{"formula": "reaction Ni(CH2CHCH2)* → Ni* + CH2CHCH2* on Al-terminated NiAl(100)", "xc": "RPBE//rev-vdW-DF2", "activation energy (Ea) relative to the adsorbed reactant state [eV]": 0.78}
{"formula": "an intermediate of the gas-phase protolysis Ti(N(CH3)2)3Cp + HCOOH → Ti(N(CH3)2)2(HCOO)Cp + HN(CH3)2", "case": "singlet, whose only reacting bonds are the old Ti-N and the new H-N", "xc": "PBE0-D3(BJ)//ωB97X-D3(BJ)", "remark": "not checked against measurements", "enthalpy change from the free reactants at 298 K [kJ/mol]": -59.9}
{"formula": "amorphous 1:4:1 indium-gallium-zinc oxide", "case": "In atom (bonded to 5 O; 3.39 Å from the defect) at an O vacancy holding two H (charge 0; as two H on metals; the missing O was bonded to 1 In, 1 Ga and 1 Zn; nearest metals Zn at 2.1 Å, Ga at 2.2 Å, In at 2.6 Å, Ga at 2.8 Å and Zn at 3.1 Å)", "xc": "LAK on r²SCAN geometries", "remark": "such values missed their lab check, which had only other elements; a learned potential made the glass", "indium-115 quadrupolar coupling C_Q [MHz]": 311}
{"formula": "hexagonal wurtzite Zn0.67Mg0.33O with 2.08% anion-site Se doping", "case": "stress-free, single Zn32Mg16O47Se special quasirandom structure, lowest-barrier path found without constraints for polarization reversal in 48 formula units", "xc": "DFT-r2SCAN", "remark": "not checked against measurements", "energy barrier for polarization reversal [meV per formula unit]": 58.0}
{"formula": "zinc-blende ZnSe", "sg": "F-43m", "case": "Li on Zn's site next to N on Se's site, charge -1, C3v symmetry, local vibrational mode: the 2nd highest of 3, shared by the defect's N and Li, 2-fold degenerate", "xc": "HSE06 at r²SCAN's lattice", "remark": "the cell may be too small", "harmonic mode frequency ω (64-site supercell, Brillouin zone sampled at one point) [cm^-1]": 337}
{"formula": "hydroxyl-covered monoclinic HfO2(001) with a bridging OH density of 7.6 × 10¹⁴ cm⁻²", "case": "C atom (in C11H24HfN3; bonded to 3 H and N; C-N 1.47 Å; one of 2 alike) of reacted HfCp(NMe2)3 (turned into C11H24HfN3 (with H from the slab, on Hf and O)), adsorption density 0.95 nm⁻²", "xc": "r²SCAN on r²SCAN+rVV10 geometries", "remark": "other products may be lower", "Bader charge on C in the ground state [e]": 0.41, "Bader charge of C with the core hole (hole charge included) [e]": -0.76, "core-hole-induced increase in the adsorbate's Bader electron count (overestimates CT)": 0.13, "full span of initial-state C 1s XPS shifts within the set of like atoms (highest − lowest) [eV]": 0.09}
{"formula": "unpassivated MgO(100) surface", "case": "reaction WF6 → WF5* + F* (dissociative adsorption), periodic surface cell, 1.41 nm²", "xc": "ωB97M-V//r²SCAN+rVV10", "remark": "not checked against measurements", "adsorption energy before reaction (negative if bound) [eV]": -2.20, "reaction energy relative to the separated reactants [eV]": -3.25, "energy of the product at the best site found, relative to the separated reactants [eV]": -3.72}
{"formula": "alpha-cristobalite SiO2 (101) surface carrying 4.9 × 10¹⁴ single silanols/cm²", "case": "band of the Hf-O stretch of OH bonded to Hf (mixed with the bend of OH bonded to Hf; the 3rd highest in wavenumber of 3 such; 2 modes per cell) at the reacting site before the step Hf-O-H* + AlMe3 → Hf-O-AlMe2* + CH4 (earlier: HfCl4 binds at O-H and loses Cl as HCl, then H2O replaces the grafted group's Cl with OH, releasing HCl (three times)), supercell cross-section 1.6 nm²", "xc": "DFT-PBEsol", "bond length averaged over the stretching bonds [Å]": 2.028}